Calculated properties

We ran r²SCAN+U+rVV10 on tetragonal thallium iron bromide Tl₅FeBr₈ (No. 82) and found that its calculated least direct gap is 0.86 eV and its calculated band gap with spin-orbit coupling is 0.83 eV.

When CaIrGe2 (Cmcm) is calculated with r²SCAN, the elastic constant (C11) is 181 GPa, the elastic constant (C12) is 47.3 GPa, the elastic constant (C13) is 105 GPa, the elastic constant (C22) is 92.0 GPa, the elastic constant (C23) is 32.2 GPa and the elastic constant (C33) is 121 GPa.

When tetragonal scandium platinum antimonide ScPt₉Sb₂ (No. 123) is calculated with r²SCAN, the reflectance (450 nm) is 58 %, the reflectance (550 nm) is 59 %, the reflectance (633 nm) is 55 % and the reflectance (650 nm) is 56 %.

We ran r²SCAN on hexagonal intermetallic InGa₂ (No. 194) and found that its electrons per atom (filled shells, Ga 4p) is 1.9 and its band centre from the Fermi level (filled shells, Ga 4p) is -4.13 eV.

When rhombohedral CaFe₂Sb₂P₆O₂₄ (No. 148) is calculated with r²SCAN+U, the log moment slope with log volume is 0.00 and the hydrostatic bulk modulus is 70.5 GPa.

We ran r²SCAN+U on Mg3Cr3O8 (R-3m) and found that its field gradient Vzz (Cr) is -2.18 ×10²¹ V/m², its field gradient's asymmetry (Cr) is 0.93, its quadrupole coupling size (Cr) is 7.89 MHz and its highest NQR line (Cr) is 4.48 MHz.

We ran r²SCAN on Sc4Ni2RhAu (R-3m) and found that its states at Fermi level with spin-orbit coupling is 0.65 per eV per atom.

We ran r²SCAN on tetragonal intermetallic CoRh₂Zn (No. 123) and found that its log moment slope with log volume is 0.24 and its hydrostatic bulk modulus is 206 GPa.